First-principles data

When SiSbTe3 (R-3) is calculated with r2SCAN+D3(BJ), the electron band mass is 0.14 mₑ.
We ran r2SCAN on AlSiO3 (P-31m) (remark: doubtful) and found that its electron band mass is 2.42 mₑ.